DFT results

gas-phase dissociative ionization e⁻ + MeNHNH2 → NH2NHCH2⁺ + H + 2 e⁻, parent molecule: methylhydrazine by PBE0-D3(BJ)//ωB97X-D3(BJ) → thermochemical threshold energy at 0 K 9.75 eV